First-principles data

With r²SCAN, we obtain for an ErSi/Si(100) stack, with segregated Al an areal energy density of the interface of 0.97 J/m2.